DFT results

1. ZnSeO<sub>4</sub> (I4<sub>1</sub>/a), +0.75% [100] uniaxial strain: r2SCAN+D3(BJ) strong-absorption onset (α = 10 μm⁻¹) 4.378 eV, reflectance R at λ = 589 nm 11.21 %, refractive index at 589 nm 2.007, k at 589 nm 0.000, refractive index at 193 nm 1.995, k at 193 nm 0.540
2. HfRhIn5 (P4/mmm): r2SCAN+rVV10 atomic volume 21.2 Å³ per atom
3. AlFe<sub>7</sub> (I4/mmm), (001) biaxial strain, ε<sub>∥</sub> = +3.6%, ε<sub>⊥</sub> = 0: DFT-PBEsol mean density of states in a window of roughly ±0.2 eV centred on E<sub>F</sub> 0.876 states/eV per atom, spin polarization near the Fermi level -17.97 %, max. atomic spin moment m<sub>s</sub> 2.366 μ_B, magneto-crystalline anisotropy energy per atom (positive values indicate an easy axis) -0.023 meV atom⁻¹, uniaxial magnetocrystalline anisotropy constant K<sub>u</sub> (positive for easy axis) -0.316 MJ/m³, m<sub>L</sub> (most magnetic element) 0.055 μ_B
4. Al<sub>2</sub>PdFe<sub>2</sub>B<sub>2</sub> (Cmmm): HISS magnetic moment 0.58 μ_B/atom
5. W<sub>2</sub>HfO<sub>8</sub> (P-3m1), under biaxial strain of +1% in the (0001) plane: rev-vdW-DF2 atomic volume 16.0 Å³ per atom
6. HfPbS<sub>3</sub> (R3c), under biaxial strain of -0.8% in the (0001) plane: DFT (r2SCAN) orientationally averaged effective hole mass (harmonic average) 0.663 m0, E<sub>strain</sub> 1.447 meV atom⁻¹, mean in-plane normal stress in the tension-positive convention -1.178 GPa
7. NbW2Mo8 (C2/m), -2.4% biaxial strain in the (010) plane: HSE03 atomic volume 15.2 Å³ per atom
8. D019 Co<sub>3</sub>Mo, -1% [1-100] uniaxial strain: DFT (LDA) magnetic moment 0.07 μ_B/atom
9. Co<sub>2</sub>NiTi (P4/mmm), at 5 GPa: WC mean density of states in a window of roughly ±0.2 eV centred on E<sub>F</sub> 1.057 states/eV per atom, mean Fermi velocity ⟨v<sub>F</sub>⟩ 2.309 10⁵ m/s, spin polarization near the Fermi level -25.89 %, max. atomic spin moment m<sub>s</sub> 0.736 μ_B
10. Ni<sub>12</sub>Pt<sub>3</sub>Mn (P4/mmm): DFT-PBEsol elastic stiffness c13 181.0 GPa, elastic stiffness c33 303.1 GPa, elastic stiffness c44 139.5 GPa, max. atomic spin moment m<sub>s</sub> 3.159 μ_B, Poisson's ratio (Voigt–Reuss–Hill average) 0.303, aggregate compressional wave velocity V<sub>P</sub> 5.427 km/s
11. SbB3P3As (Cm): HSEsol calculated band-gap energy 0.00 eV
12. Ba<sub>3</sub>GeO<sub>4</sub> (P4/mmm): MACE-MPA-0 (machine-learned potential) lowest zone-center optical phonon frequency (negative if imaginary) -316.5 1/cm